{"formula": "Sc2Pd2Sn", "sg": "R-3m", "xc": "PBEsol+DMFT", "calculated E_gap [eV]": 0.00}
{"formula": "SrVO3", "sg": "P2_1/m", "case": "Bi_V center, 1 in 6", "xc": "PBEsol", "ΔE_sub [eV]": 3.97}
{"formula": "Ti5TaC5", "sg": "P-1", "case": "neutral Ta_Ti center (site 2 of 3), 33-atom cell, from the pure elements", "xc": "PBEsol", "remark": "doubtful: it relaxed to a cell whose proportions differ from the given one's by over 8%", "E_form [eV]": 0.23}
{"formula": "Hf2RuSi2", "sg": "C2/m", "case": "Co substituting for Ru, 1 in 6", "xc": "r²SCAN", "ΔE_sub [eV]": 0.47}